Computed values

[PBEsol+DMFT at 600 K with a fixed double counting, paramagnetic] CaCu5-type LaCo5, double counting: fixed, kelvin: 600: charge gap of the paramagnetic DMFT solution = 0.0 eV, ratio of the DMFT effective mass to the band mass = 2.5, Sommerfeld parameter γ per f.u. in dynamical mean-field theory (DMFT) = 107.5 mJ/(mol K²), largest screened local moment along one axis from paramagnetic DMFT = 0.9 Bohr magnetons, largest single-axis instantaneous local moment from dynamical mean-field theory = 1.64 Bohr magnetons
[r2SCAN] Ni7Zn (Fm-3m): site magnetic moment (max.) = 0.81 Bohr magnetons, volume magnetization μ0M = 0.58 T, absolute value of the spin polarization at EF = 65 %, energy change from FM to the most stable non-FM ordering = 46 meV per magnetic atom